Formula	Symmetry	Case	experimental value	Method	Remark	Result
TaGe2	P6222	(0001) surface, 17.9 Å film	-	DFT (r2SCAN)	-	density of states within about 0.2 eV of the Fermi energy 0.511 states/eV per atom
ordered In0.25Ga0.75AlO3	No. 146	-	-	DFT (PBEsol)	-	density 5.522 g/cm3; mean distance to the closest neighbouring atom 1.897 Å; unit-cell parameter a 4.950 Å; lattice parameter c 26.53 Å; avg. distance from Ga to its 6 NNs 2.014 Å; avg. distance from In to its 6 NNs 2.157 Å
Ba2PdO3(100) surface	No. 71	film 9.7 angstroms in thickness	-	DFT (PBE)	-	calculated bandgap energy 0.00 eV
2H-SiC	P63mc	(10-10) surface, 8.0 Å film, hydrogen-capped	bulk SiC (2H, P63mc): band gap = 3.2 eV	HSE06@PBE	-	calculated bandgap energy 3.99 eV
Al3P2As	Imm2	-	-	CHGNet 0.3.0 (machine-learned potential)	-	atomic volume 21.6 Å3/atom
MgAg3	-	(111) film, about 9 Å thick, with Cd for the outermost Ag	-	PBEsol+D3	-	E_vac − EF 4.28 eV
Ir2SbAsS2	No. 4	-	-	DFT (PBEsol)	-	average electron effective mass 0.57 m_e
ScCu2AlO4	No. 164	neutral V_Sc defect, 32-atom supercell	-	PBE+U+D3(BJ)-ATM	-	total spin moment ms of the cell 3 μB; maximum site-projected spin moment 0.266 μB
lanthanum aluminum oxide	No. 74	neutral V_O defect (site 1 of 2), 40-atom supercell	undoped LaAlO3 (perovskite, R-3c): band gap = 5.6 eV	DFT (PBEsol)	-	calculated width of the largest electronic gap close to EF 2.135 eV; calculated highest occupied to lowest unoccupied eigenvalue gap 1.146 eV
Sr2CaO3	No. 164	F_O defect (next to 3 Ca and 3 Sr), biaxially strained by -2.4% in the (0001) plane ({111} in cubic notation), substituted fraction 1/12	-	DFT (r2SCAN)	doubtful	total spin moment ms of the cell 0.000 μB; maximum site-projected spin moment 0.000 μB
ordered W0.25Mo0.75Se1.5Te0.5	No. 6	-	-	PBE+D3(BJ)	doubtful	hole effective mass (harmonic mean over directions) 1.077 m_e
hexagonal gallium(III) phosphide(10-10) surface	-	film 6.7 angstroms in thickness	GaP (zinc-blende, F-43m): surface energy = 1.9 J/m² ((110) face)	DFT (PBE)	-	surface formation energy 0.62 J/m2
CdI2-type magnesium dichloride	-	neutral Li_i defect, 27-site supercell, μ_Mg at the Mg-rich limit	-	DFT (LDA)	doubtful: it includes the strain energy of another functional's geometry	energy of formation 1.25 eV
ordered AlP0.5As0.25Sb0.25	No. 25	-	-	BLYP	doubtful	hole effective mass (harmonic mean over directions) 0.397 m_e
B6PN5	No. 157	neutral V_B defect (next to 3 N), 36-atom cell, μi = μi(pure element)	-	DFT (PBEsol)	-	energy of formation 3.82 eV
MoCrAl(110) surface	No. 107	film 10.8 angstroms in thickness	-	DFT (PBE)	doubtful	density of states within about 0.2 eV of the Fermi energy 0.859 states/eV per atom
ordered Mo0.75W0.25S2	-	nanosheet	-	DFT (LDA)	doubtful: the cell and its end members may not have kept one structure	mixing enthalpy ΔH_mix with respect to MoS2 and WS2 in the same 2D structure -1.432 meV/atom
Ba2TaSnO6	No. 123	neutral V_Ba defect (site 2 of 3), 40-atom cell, μi = μi(pure element)	-	DFT (PBE)	doubtful: it includes the strain energy of another functional's geometry	energy of formation 1.55 eV
ordered Hf0.25Zr0.25Ti0.5SiGe	No. 3	-	-	DFT (r2SCAN)	-	density 6.629 g/cm3; mean distance to the closest neighbouring atom 2.601 Å; unit-cell parameter a 6.185 Å; lattice constant b 5.027 Å; lattice parameter c 6.192 Å; interaxial angle β in the conventional cell 91.39 deg
wurtzite magnesium telluride	-	Bi_Te defect, -0.5% (0001) epitaxial strain, dopant fraction 1/18	-	PBE+D3	doubtful: it includes the strain energy of another functional's geometry	ΔE_sub 2.72 eV
zinc dichloride	No. 137	nanosheet, 3-layer stack	-	PBE+D3	-	calculated lowest direct band-gap energy E_dir 3.972 eV
Td-tungsten telluride	-	neutral V_Te defect (site 1 of 4), 24-site supercell, μ_Te at the Te-rich limit	-	PET-OMat-S (machine-learned potential)	doubtful: it includes the strain energy of another functional's geometry	energy of formation 1.56 eV
ordered W0.5Mo0.5N	No. 156	neutral V_Mo defect, 36-atom cell, μi = μi(pure element)	-	WC	doubtful: it includes the strain energy of another functional's geometry	energy of formation 2.01 eV
CoAgCuIn	No. 156	-	-	MACE-MPA-0 (machine-learned potential)	-	atomic volume 17.3 Å3/atom